First-principles data

reaction Ru(Me-amd)2(CO)2(g) + 17/2 O2(g) → Ru(s) + 6 CO2(g) + 4 HCN(g) + 7 H2O(g), Me-amd: N,N'-dimethylacetamidinate by CCSD(T) with measured sublimation enthalpies => reaction enthalpy ΔH at T = 298 K -33.70 eV
HfZrO4 in Pc, Ga on Hf's site next to a vacancy of O, on the O site with 2 Hf + 1 Zr neighbours at a mean 2.11 Å, net spin 0 μB at charge -1 and 1 μB at charge -2 by HISS (remark: this method missed its lab check) => (−1/−2) double acceptor level above the valence band 5.84 eV, (−1/−2) double acceptor level below the conduction band 0.66 eV
amorphous ternary oxide containing gallium and zinc in a mole ratio of 1 to 2, O atom (bonded to 2 Ga and 1 Zn; to 2 Ga and 2 Zn without the defect; 1.80 Å from the defect) at an O vacancy holding two H (charge +2; as one H on metal and a hydroxyl; the missing O was bonded to 4 Zn; nearest metals Zn at 1.8 Å, Zn at 1.9 Å, Zn at 2.1 Å, Zn at 2.4 Å and Zn at 3.4 Å) by HSE06 on r2SCAN geometries (remark: such values missed their lab check; a learned potential made the glass) => ¹⁷O quadrupolar coupling constant C_Q -4.73 MHz
α-cristobalite SiO₂(101) with 4.9 Q³ silanols/nm², Cl atom (bonded to Ga; one of 5 alike) of intact adsorbed Ga2Cl6, adsorbed at an areal density of 0.61/nm² by HSE06 ΔSCF on r2SCAN+rVV10 geometries (remark: its lab check passed, but had no case like this; partly dissociated, with a bond stretched by over 18%) => Cl 2p3/2 binding energy (referenced to the vacuum level of the adsorbate-free surface, calibrated to one measured line) 205.30 eV
the seventh transition state in the aqueous cleavage of the Si-N bond of Si(OSiH3)(NH2)2-NHSiH3 (a cluster model of silicon oxynitride) by H3PO4 with H3O⁺, 3 further explicit waters, etchant at 1 mol/L, its parts already together, associative path; at this point: Si-N breaks by ωB97M-V/SMD//B3LYP-D4 => WBI(Si–N_leaving) 0.09, intrinsic atomic orbital partial charge on the central silicon atom 1.83 e, partial charge on the leaving nitrogen from intrinsic atomic orbital analysis -1.01 e
alpha-Al₂O₃ in R3̄c, No. 167, C_O-Y_Al associate, charge +3, C1 symmetry, local vibrational mode: the 2nd highest of 2, mainly a stretch of O-C by HSE06 at r2SCAN's lattice (remark: its lab check passed, but had no case like this) => ω_harm 1012 cm-1
diamond-cubic Ge in Fd3̄m, No. 227, Ni_Ge, lowest-energy structure taken separately for each charge by HSE06 hybrid DFT (remark: the spin is unsure) => (0/−1) acceptor level above the valence band 0.14 eV, pressure coefficient of ε(0/-1) − E_V 2 meV/GPa, pressure coefficient of the energy separation from the (0/-1) level up to the CBM 49 meV/GPa [measured: Ge (Fd-3m): defect level above the valence band 0.23 eV (for Ni, acceptor, lower level)]
gas-phase dissociation CoCl₂(thf) → CoCl(thf) + Cl, thf: tetrahydrofuran by PBE0-D3(BJ)//ωB97X-D3(BJ) (remark: not checked against measurements) => bond dissociation energy at 0 K 3.89 eV
VSi₂ in P6₂22, No. 180, Heᵢ, another low-lying configuration, helium surrounded by 2 vanadium and 2 silicon atoms, 1.50 Å from the nearest silicon position in the pristine host by r2SCAN meta-GGA => He vibrational energy ħω (lowest of three modes, frozen host lattice) 59 meV, He LVM energy (middle of 3 modes, fixed host) 67 meV, energy of the highest of the three local vibrational modes of He in a frozen host lattice 97 meV
amorphous InGaZnO₄ surface with 6.9 OH groups per nm², band of the Ga-O stretch of O bonded to Ga and Si (one mode per cell) at the reacting site before the step O-SiH2(NEt2)* + H2O → O-SiH2(OH)* + HNEt2 (earlier: SiH2(NEt2)2 binds at O-H and loses NEt2 as HNEt2), 1.2 nm² surface cell by DFT (PBEsol) (remark: not checked against measurements; one small patch, and a learned potential made the glass; rough, from few k-points) => I_IR per cell (in-plane, x + y) 12 km/mol
4H-SiC, Be_Si-Sc_Si associate, 4H polytype, charge -2, spin 1/2, on the hexagonal site of Si and the quasi-cubic site of Si, about Cs symmetry, nucleus: C with 4 Si at 1.86 to 1.91 Å, 2.81 Å from the atom with the most spin, mean of 2 alike by r2SCAN on HSE06 geometries (remark: in a test radical the isotropic part was over 25% off the all-electron value) => A_iso(¹³C) 19.5 MHz, axial component b of the carbon-13 hyperfine tensor (A∥ = a + 2b) 5.05 MHz
amorphous In-Ga-Zn oxide (In:Ga:Zn = 4:1:1), Ga atom (bonded to 4 O at 1.79 to 1.89 Å), defect-free, quenched sample 6 by r2SCAN meta-GGA (remark: such values missed their lab check; a learned potential made the glass) => C_Q(⁷¹Ga) 21.4 MHz, EFG asymmetry parameter η 0.75
reaction 3 RhF6(g) + 17/2 SiH4(g) → Rh3Si4(s) + 9/2 SiF4(g) + 17 H2(g) by CCSD(T) with measured sublimation enthalpies and rev-vdW-DF2's formation energy of the solid => reaction enthalpy ΔH at T = 298 K -62.90 eV
bare monoclinic HfO2(-111), ordered monolayer of the phosphonic acid C7H9O3P (R-PO(OH)2 → RPO3H* + H*, R = benzyl, H* on a surface anion), 2.29 molecules per nm², 1 per cell by rev-vdW-DF2 (remark: this kind of calculation missed its lab check; protons moved, so the layer isn't quite the equation's product) => molecular layer thickness, taken as the vertical distance from the uncoated surface's top atom to the layer's top atom, H not counted 3.7 Å
zinc-blende Si₀.₅Ge₀.₅, Pd_Si, an ordered alloy, charge +1, spin 1/2, about C3v symmetry, nucleus: Pd with 4 Ge at 2.43 to 2.45 Å, part of the defect, 2.43 Å from the atom with the most spin by DD-PBE0 on HSE06 geometries (remark: transition-metal guests' couplings missed their lab check; sensitive to the k-mesh; rough, as it's sensitive to the k-mesh; the orbital term is left out, and may be large) => isotropic ¹⁰⁵Pd hyperfine coupling a 1.09 MHz, axial term (A∥ − a)/2 of the hyperfine interaction with the palladium-105 nucleus -19.5 MHz
CO on a-Si₃N₄ with 4.3 F and 4.3 NH per nm², coverage 0.86 per nm², reacted: its C on 1 N and 1 Si, inserted into a surface bond, and in the surface 1 Si-N bond opened by rev-vdW-DF2//r2SCAN+rVV10 (remark: not checked against measurements; one small patch, and a learned potential made the glass; the surface is metastable, as it has a lower form; other products may be lower) => reactive adsorption energy relative to the gas-phase molecule (negative = exothermic) -0.53 eV